With r2SCAN+SOC, we obtain for a neutral Mo antisite on the Ir site in orthorhombic Ir2Ru4MoW (#38) (supercell size: 32 atoms) a DOS within ~0.4 eV of E_F of 0.731 states/eV per atom. With GAM, we obtain for Hf-site In in trigonal Sn3HfS7Te (#156) (on 1 of 4 sublattice sites) a DOS within ~0.4 eV of E_F of 0.226 states/eV per atom.